Computed values

Formula	Case	Functional	Remark	Result
amorphous gallium zinc oxide with an atomic Ga:Zn ratio of 5:1	Ga atom (bonded to 4 O; 2.80 Å from the defect) at interstitial H (charge +1; as a hydroxyl; nearest metals Ga at 2.4 Å, Ga at 2.4 Å, Ga at 2.8 Å, Zn at 2.9 Å and Ga at 3.0 Å)	r2SCAN	such values missed their lab check; a learned potential made the glass	quadrupole coupling C_Q of ⁷¹Ga -17.9 MHz; field-gradient asymmetry η 0.54
amorphous indium gallium oxide with an atomic In:Ga ratio of 1:5	Ga atom (bonded to 5 O at 1.88 to 2.01 Å), defect-free, quenched sample 8	r2SCAN	such values missed their lab check; a learned potential made the glass; the sign means little, as η is near 1	quadrupole coupling C_Q of ⁷¹Ga 12.9 MHz; field-gradient asymmetry η 0.94
a-Ga2O3	Ga atom (bonded to 5 O; to 6 O without the defect; 2.10 Å from the defect) at an O vacancy (charge +2; the missing O was bonded to 4 Ga; nearest metals Ga at 2.1 Å, Ga at 2.2 Å, Ga at 2.3 Å, Ga at 2.5 Å and Ga at 3.4 Å)	HSE06 on r2SCAN geometries	such values missed their lab check; a learned potential made the glass	quadrupole coupling C_Q of ⁷¹Ga 18.5 MHz
amorphous In-Ga oxide (In:Ga = 1:2)	Ga atom (bonded to 4 O; 3.01 Å from the defect) at interstitial H (charge -1; as H on metal; nearest metals Ga at 1.6 Å, Ga at 2.0 Å, Ga at 2.9 Å, Ga at 3.0 Å and In at 3.1 Å)	HSE06 on r2SCAN geometries	such values missed their lab check; a learned potential made the glass; usually not the lowest form at this charge	quadrupole coupling C_Q of ⁷¹Ga 13.2 MHz